r²SCAN on r²SCAN+rVV10 geometries run on adsorbate-free Pt (111) facet, surface Pt atom (bonded to H and 9 Pt; level with the adsorbate-free surface's top heavy atom; one of 3 alike) beside the adsorbed product of the step SiH4 → SiH3* + H*, surface concentration Γ = 0.94 nm⁻² (remark: the program warned about the relaxation's electronic state; the product may have lower forms) finished: Bader charge of Pt (ground state) = -0.02 e, Bader charge of Pt (with the core hole, counting its charge) = 0.04 e